Computed values

compound  space group  case  method  remark  energy of adsorption of H₂O [eV]
BiAuO2  P21/m  (001) surface  r²SCAN  -  -0.44
Zr3SnO8  P-43m  (111) surface  r²SCAN  with the H2O split  -1.94
α-O₈V₂Zn₃ (010) surface  -  -  r²SCAN  -  -0.87
monoclinic Ga₂O₇Si₂ (001) surface  P2₁/c, monoclinic  -  r²SCAN  -  -1.45
BaNd2CoO5  Immm  (013) surface  r2SCAN+U  with the H2O split  -1.64
Ba4AgAuO6  Cmcm  (100) surface  r²SCAN  with the H2O split  -1.73
trigonal O₆SrTeZr (0001) surface  P312, trigonal  -  r²SCAN  -  -1.13